Calculated properties

r2SCAN gives substitutional Mg (site 1 of 2) in Ge-III (1/48 substitution) an energy of substitution of 1.38 eV.
HSE06 predicts that substitutional Si on the Ge site in titanium ruthenium germanide (TiRuGe) in #62 (1/8 substitution) (remark: doubtful: the cell isn't fully relaxed) has an energy of substitution of -0.74 eV.
r²SCAN+D3(BJ) predicts that hafnium niobium vanadium nitride (Hf2NbVN4) in #8 has a density of states N(E) averaged over approximately EF ± 0.2 eV of 0.225 states/eV per atom.
PBEsol gives the Ti-Ta-Ru compound Ti3TaRu2 in #123 a B0 of 201 GPa.
r2SCAN gives the (100) face of Sr-Ag-In compound SrAg5In in #119 (film thickness 10.8 Å) an E_surf of 0.84 J/m².
r2SCAN gives Se substituting for Mg in Mg2C in Fm-3m (6.25% Se) a computed widest band gap in the vicinity of the Fermi level of 0.551 eV and a computed HOMO-LUMO gap of 0.551 eV.
HSE12 gives orthorhombic CuGeO3 in Pmma (remark: not the ground state) a net magnetic moment μ of 0.20 μB/atom.
r2SCAN predicts that substitutional Zr on the Nb site in cubic perovskite BaNbO3 in #221 (1/8 substitution) has an a of 4.113 Å, an average distance from the dopant site to its 6 nearest neighbors of 2.091 Å and a volumetric strain based on volume per atom of 0.942 %.
RS-DDH gives substitutional Sn on the Sb site in F6Rb3Sb in #146 (1/4 substitution) a computed HOMO-LUMO gap of 3.673 eV, a total magnetization of the cell of 1 μ_B and a largest atomic spin magnetic moment of 0.265 μ_B.
HSE03 predicts that M'-type GdO4Ta has a computed widest band gap in the vicinity of the Fermi level of 5.374 eV, a computed HOMO-LUMO gap of 5.374 eV and a largest atomic spin magnetic moment of 6.936 μ_B.
rev-vdW-DF2 predicts that substitutional B on the C site (site 1 of 2) in CGeSi in #8 (1/12 substitution) has a density of states N(E) averaged over approximately EF ± 0.4 eV of 0.101 states/eV per atom.
PBEsol predicts that the Au-Cu-Zn-Ag compound Au3Cu12Zn11Ag in #42 (remark: doubtful) has a density of states N(E) averaged over approximately EF ± 0.4 eV of 0.301 states/eV per atom.
r2SCAN predicts that a neutral In vacancy (site 1 of 5) in GaIn5PSb5 in #8 (periodic cell with 36 atoms) has an average outward breathing displacement of the defect's nearest neighbours of -0.365 Å and a largest atomic shift in the host crystal of 0.547 Å.
HISS predicts that the (110) surface of Sc2ZrZn in P4/mmm (9.0 Å film) has a computed E_gap of 0.00 eV.
r²SCAN+D3(BJ) predicts that a two-dimensional structure of ordered ScSBr0.5I0.5 in #25 (N = 2 layers) has a computed Eg (direct) of 2.089 eV.
PBEsol predicts that the Ni-Co-Cu compound Ni5Co5Cu in #8 has a density of states N(E) averaged over approximately EF ± 0.4 eV of 1.106 states/eV per atom, a spin polarization near EF of -63.86 %, a largest atomic spin magnetic moment of 1.704 μ_B and a formation energy referenced to the C2/m phases of Ni5Cu6 and Ni5Co6 of 21.54 meV atom⁻¹.
PBEsol gives substitutional Fe on the Rh site in Rh-In-Bi compound RhInBi in #216 (1/8 substitution) a density of states N(E) averaged over approximately EF ± 0.4 eV of 0.512 states/eV per atom, a spin polarization near EF of -14.96 %, a total magnetization of the cell of 1.86 μ_B and a largest atomic spin magnetic moment of 2.113 μ_B.
r²SCAN+D3(BJ) predicts that a two-dimensional structure of ordered Hf0.25Zr0.5Ti0.25S2 in #6 (1-layer-thick film) has an electron band mass of 0.62 m_0.
r2SCAN predicts that substitutional Pt on the Pd site (site 3 of 5) in W-Pd-Sn compound WPd12Sn3 in #123 (8.33% Pt-doped) has an a of 3.964 Å, a c of 16.05 Å, an average distance from the dopant site to its 12 nearest neighbors of 2.847 Å and a volumetric strain based on volume per atom of 0.156 %.
r²SCAN+D3(BJ) gives O substituting for N (site 1 of 9) in BiN9 in P-1 (1 in 36) an energy of substitution of -0.19 eV.
r2SCAN predicts that substitutional Ni on the Ti site in L12 Pd3Ti in #221 (1/8 substitution) (remark: doubtful) has a density of states N(E) averaged over approximately EF ± 0.4 eV of 0.417 states/eV per atom.
HSE06+D3 predicts that a two-dimensional structure of ordered Hf0.5Zr0.5Se1.5Te0.5 in #12 (N = 2 layers) has an electron affinity χ of 5.04 eV.
PBEsol gives the (100) face of barium gold germanide (BaAuGe2) in #63 (film thickness 11.8 Å) an E_surf of 0.82 J/m².
HSEsol predicts that hafnium manganese phosphide (HfMn4P2) in #136 has a computed E_gap of 0.00 eV.